Crystal, Symmetry, Method, Phonon energy below which half of the resistivity at 77 K lies [meV]
beta-Mg17Al12, -, r²SCAN, 15
Ca2LaRh, "Cmcm, No. 63", r²SCAN, 8.1
SmPdSb2, "P4/nmm, No. 129", r²SCAN, 8.5
Zr2Ni7, "C2/m, No. 12", r²SCAN, 17
Cu3Al, P63/mmc, r²SCAN, 16
CaGaSn, "P63/mmc, No. 194", r²SCAN, 8.5
CaLaSn2, "Amm2, No. 38", PBEsol + SOC, 11
AuCu3-type ScIn3, Pm-3m, r²SCAN, 12
Y2Ru, I4/mcm, r²SCAN, 10
Ba4RhAgZn2, "P-6m2, No. 187", r²SCAN, 7.1
ScTe4, "P4/mcc, No. 124", r²SCAN, 8.4
Cu7Ag, P4/mmm, r²SCAN, 15
Y3GaN, Pm-3m, r²SCAN, 16
CaPdZnSi2, "I-4m2, No. 119", r²SCAN, 13
Nb2Si, "I4/mcm, No. 140", r²SCAN, 17
RhBe, "Pm-3m, No. 221", r²SCAN, 18
ScOsGe, "P-62m, No. 189", r²SCAN, 13
Li2AgIn, "F-43m, No. 216", r²SCAN, 7.7
LaNi2P2, "I4/mmm, No. 139", r²SCAN, 12
CaIn, "Pm-3m, No. 221", r²SCAN, 4.8
CaAg2Ge2, "I4/mmm, No. 139", r²SCAN, 10
Hf4Al3, "P6/mmm, No. 191", r²SCAN, 14
NaCl-type ScSe, -, r²SCAN, 8.0
HfZr3N, "Pm-3m, No. 221", r²SCAN, 14
CaCoIrSi2, I-4m2, r²SCAN, 16
Ir2GaAl, P4/mmm, PBEsol + SOC, 10
Ta5As4, "I4/m, No. 87", r²SCAN, 15
TaIrGa, P-62m, r²SCAN, 14
DyCuPb, "P63mc, No. 186", r²SCAN, 12
TiPd5Ge, "P4/mmm, No. 123", r²SCAN, 15
Li4RhH4, I4/m, r²SCAN, 12
Zr6CuBi2, "P-62m, No. 189", r²SCAN, 12